Relaxed structures from a DFT study of these cases:
- bulk wurtzite Al0.67Sc0.33N; ordered alloy with zigzag chains of the rarer cation, stress-free
- bulk fcc Pt; stress-free
- a shorted capacitor of wurtzite Al0.67Sc0.33N (0001) between Pt(111) electrodes; 8 cation planes thick, ordered alloy with zigzag chains of the rarer cation, fcc Pt strained to fit the film, abrupt single-domain model

They can include metastable forms, forms that only their symmetry keeps from distorting, and reference structures, such as a clean host or a free molecule. Many lattices were held, and may come from another functional. Learned potentials proposed many of the starting structures, and made any amorphous part.

A periodic stack of film and electrode (32 Al, 47 N, 40 Pt and 16 Sc atoms), relaxed in r2SCAN+rVV10 with its third lattice vector free:
135
Lattice="5.6364 0 0 0 9.8101 0 1.4673 -0.7116 31.4982" pbc="T T T"
Al 2.822 8.142 0.003
N 4.853 4.877 0.103
Al 5.63 6.563 0.065
N 2.93 1.842 1.861
N 5.717 6.777 1.944
N 2.907 8.072 1.889
N 5.507 0.054 1.971
N 2.598 4.955 2.044
Sc 4.733 4.963 2.263
Sc 1.941 0.043 2.361
Al 4.717 1.704 2.431
Al 1.877 3.265 2.453
Al 1.855 6.642 2.495
Al 4.684 8.212 2.483
N 4.619 1.84 4.306
N 1.779 3.161 4.318
N 1.81 6.742 4.37
N 4.622 8.118 4.362
N 2.026 0.054 4.514
N 4.844 4.958 4.5
Sc 2.764 4.952 4.836
Sc 5.587 0.068 4.891
Al 2.835 1.728 4.924
Al 5.645 3.289 4.928
Al 5.651 6.639 4.925
Al 2.84 8.192 4.955
N 2.92 1.841 6.802
N 5.733 3.177 6.807
N 5.724 6.74 6.813
N 2.91 8.096 6.832
N 5.505 0.06 7.032
N 2.681 4.96 7.001
Sc 4.768 4.961 7.336
Sc 1.96 0.063 7.36
Al 4.692 1.745 7.431
Al 1.874 3.281 7.418
Al 1.869 6.641 7.416
Al 4.692 8.181 7.429
N 4.611 1.844 9.304
N 1.795 3.177 9.295
N 1.796 6.742 9.297
N 4.616 8.083 9.306
N 2.032 0.058 9.512
N 4.848 4.961 9.5
Sc 5.571 0.058 9.824
Sc 2.755 4.961 9.823
Al 2.838 1.745 9.919
Al 5.658 3.28 9.912
Al 5.658 6.644 9.912
Al 2.839 8.178 9.912
N 2.918 1.846 11.792
N 5.737 3.174 11.789
N 5.736 6.747 11.79
N 2.917 8.075 11.789
N 5.493 0.056 11.982
N 2.676 4.961 11.982
Sc 1.955 0.055 12.29
Sc 4.772 4.961 12.295
Al 4.692 1.739 12.404
Al 1.873 3.279 12.407
Al 1.873 6.642 12.405
Al 4.691 8.182 12.403
N 4.617 1.839 14.283
N 1.799 3.179 14.286
N 1.798 6.744 14.285
N 4.617 8.083 14.284
N 2.036 0.055 14.433
N 4.854 4.96 14.439
Sc 5.591 0.057 14.783
Sc 2.771 4.962 14.787
Al 2.835 1.725 14.884
Al 5.652 3.289 14.885
Al 5.653 6.631 14.885
Al 2.834 8.196 14.885
N 2.899 1.822 16.767
N 5.718 3.189 16.767
N 5.717 6.73 16.769
N 2.9 8.097 16.77
N 5.478 0.058 16.934
N 2.657 4.963 16.94
Sc 1.932 0.055 17.41
Al 4.683 1.732 17.389
Al 1.868 3.283 17.38
Sc 4.753 4.957 17.401
Al 1.863 6.64 17.389
Al 4.687 8.192 17.38
Pt 5.777 0.129 19.773
Pt 1.564 2.58 19.778
Pt 4.376 2.562 19.766
Pt 2.966 5.032 19.756
Pt 1.559 7.473 19.769
Pt 4.387 7.493 19.79
Pt 2.979 0.12 19.877
Pt 5.8 5.035 19.867
Pt 5.769 1.738 22.079
Pt 2.958 1.762 22.102
Pt 1.558 4.187 22.089
Pt 4.352 4.212 22.073
Pt 2.956 6.647 22.076
Pt 5.783 6.667 22.112
Pt 1.541 9.112 22.098
Pt 4.381 9.103 22.119
Pt 1.54 0.945 24.343
Pt 4.36 0.931 24.338
Pt 2.972 3.391 24.305
Pt 5.775 3.399 24.286
Pt 1.575 5.842 24.309
Pt 4.387 5.882 24.342
Pt 2.978 8.3 24.322
Pt 5.803 8.292 24.345
Pt 5.712 0.113 26.541
Pt 4.416 2.548 26.523
Pt 1.555 2.558 26.537
Pt 2.991 5.023 26.494
Pt 5.838 5.097 26.508
Pt 1.621 7.427 26.538
Pt 2.976 0.172 26.577
Pt 4.386 7.515 26.633
Pt 4.485 4.199 28.612
Pt 1.497 9.091 28.574
Pt 1.555 4.172 28.741
Pt 5.866 1.652 28.885
Pt 3.065 1.887 28.892
Pt 3.024 6.495 28.898
Pt 5.852 6.732 28.903
Pt 4.149 9.064 28.989
N 6.064 1.121 30.93
N 3.232 2.372 30.95
N 3.191 6.046 30.941
N 6.032 7.213 30.923
N 3.59 -0.699 31.113
Sc 7.072 9.074 31.225
Sc 4.24 4.223 31.281
Al 1.463 2.555 31.36
Al 4.309 0.972 31.476
